Within DFT (r2SCAN), Hf4NbRh3 [Pmmm] is found to have a heat of formation of -0.68 eV/atom.
Ba3FeTc2O9 [P-3m1] was studied in r2SCAN+U, where its heat of formation equals -2.46 eV/atom.
Within DFT (r2SCAN), CoIrSb2 [P-3m1] is found to have a heat of formation of -0.15 eV/atom.
Within r2SCAN+U, Na4ZnFeO6 [C2] is found to have a heat of formation of -1.48 eV/atom.
Within DFT (r2SCAN), ZrTi5Zn6 [Immm] is found to have a heat of formation of -0.23 eV/atom.
Within r2SCAN+rVV10, C18H13NO [C2/c] is found to have a heat of formation of -0.01 eV/atom.
Within DFT (r2SCAN), TlHgIrF6 [P-31c] is found to have a heat of formation of -1.67 eV/atom.
MgPdGa6 [C2/m] was studied in DFT (r2SCAN), where its heat of formation equals -0.14 eV/atom.